DFT results

| Compound | Symmetry | Functional | Result |
|---|---|---|---|
| NSY2 | R-3m | r2SCAN meta-GGA | ε2 at 0.5 eV excluding the intraband (Drude) term 0.02; ε2 at 0.75 eV excluding the intraband (Drude) term 14; ε2 at 1 eV excluding the intraband (Drude) term 8.3; ε2 at 1.25 eV excluding the intraband (Drude) term 7.5; ε2 at 1.5 eV excluding the intraband (Drude) term 9.4; ε2 at 2 eV excluding the intraband (Drude) term 3.0 |
| Sc4MgRu3 | P4/mmm | r2SCAN meta-GGA | ε2 at 3 eV excluding the intraband (Drude) term 13; ε2 at 5 eV excluding the intraband (Drude) term 10 |
| ScHfNi10 | Pmmm | r2SCAN meta-GGA | net μ_spin (SOC) 3.39 μB per formula unit |
| B2Ru5TiW2 | P4/mbm | r2SCAN meta-GGA | calculated VBM–CBM gap 0.00 eV |